Simulation summary

Formula; Symmetry; Case; Method; Remark; Result
CuAg3Zn2Si2S8; No. 1; +1% uniaxial deformation along [010]; MACE-MPA-0+D3(BJ) (machine-learned potential); -; "strain-induced change in total energy 0.323 meV per atom; uniaxial tensile stress (negative in compression) 0.524 GPa"
Hf4ZrN4; I4/m; -1.5% biaxial strain in the (001) plane, other dimensions held; PET-MAD-S 1.6 (machine-learned potential); -; "strain-induced change in total energy 10.21 meV per atom; mean biaxial stress (tension positive) -8.706 GPa"
W2Pt4Ni3; C2/m; +2.4% uniaxial strain along [100], other dimensions held; PET-OMat-S (machine-learned potential); -; "strain-induced change in total energy 8.722 meV per atom; uniaxial tensile stress (negative in compression) 7.997 GPa"
Pt2CuAl; P2/m; +2% uniaxial strain along [001]; EAM (force field); doubtful: it relaxed to a cell whose proportions differ from the given one's by over 8%; "strain-induced change in total energy 3.053 meV per atom; uniaxial tensile stress (negative in compression) 3.486 GPa"
Sc2SbSe; No. 166; ε_biax = -3.6% in the (11-20) plane, all other strains zero; MACE-MPA-0 (machine-learned potential); -; "strain-induced change in total energy 31.73 meV per atom; mean biaxial stress (tension positive) -6.754 GPa"
Ga3Al2AsNP3; No. 20; ε_biax = +1.5% in the (001) plane, all other strains zero; PET-MAD-S 1.6 (machine-learned potential); -; "strain-induced change in total energy 5.201 meV per atom; mean biaxial stress (tension positive) 2.908 GPa"
ordered Ge0.5Si0.5O2; No. 109; (001)-plane biaxial strain: -3%; rigid-ion Morse (force field); -; "strain-induced change in total energy 25.10 meV per atom; mean biaxial stress (tension positive) -15.91 GPa"
intermetallic W4Ni; No. 87; (001)-plane biaxial strain: -2%; MACE-MPA-0 (machine-learned potential); -; "strain-induced change in total energy 8.605 meV per atom; mean biaxial stress (tension positive) -4.368 GPa"
lanthanum nickel zinc antimonide La2Ni3ZnSb4; No. 115; -0.5% uniaxial deformation along [110]; PET-OMat-S (machine-learned potential); -; "strain-induced change in total energy 0.122 meV per atom; uniaxial tensile stress (negative in compression) -0.375 GPa"
lead zirconium oxide Pb2Zr3O8; No. 12; (010)-plane biaxial strain: +1.5%; PBEsol; -; "strain-induced change in total energy 2.700 meV per atom; mean biaxial stress (tension positive) 1.877 GPa"
Al7As4Sb3; No. 146; uniaxial [0001] strain of +2.4%, laterally clamped; MACE-MPA-0 (machine-learned potential); -; "strain-induced change in total energy 5.246 meV per atom; uniaxial tensile stress (negative in compression) 2.633 GPa"
ordered Sr0.5Ca0.5Te2; No. 125; -0.8% uniaxial deformation along [110]; r2SCAN; -; "strain-induced change in total energy 0.677 meV per atom; uniaxial tensile stress (negative in compression) -0.782 GPa"
intermetallic BaMgAu; No. 189; +3% uniaxial deformation along [11-20]; r2SCAN; -; "strain-induced change in total energy -2.636 meV per atom; uniaxial tensile stress (negative in compression) -0.241 GPa"
VFe2Al; Fm-3m; -0.5% biaxial strain in the (001) plane; SCAN; -; "strain-induced change in total energy 1.091 meV per atom; mean biaxial stress (tension positive) -2.943 GPa"
Ga2PAs; Cm; +3% biaxial strain in the (010) plane; GFN1-xTB (tight binding); -; "strain-induced change in total energy 15.85 meV per atom; mean biaxial stress (tension positive) 3.532 GPa"
In3Ga3P2As4; P3m1; +2.4% biaxial strain in the (11-20) plane, other dimensions held; PBEsol; -; "strain-induced change in total energy 12.29 meV per atom; mean biaxial stress (tension positive) 3.331 GPa"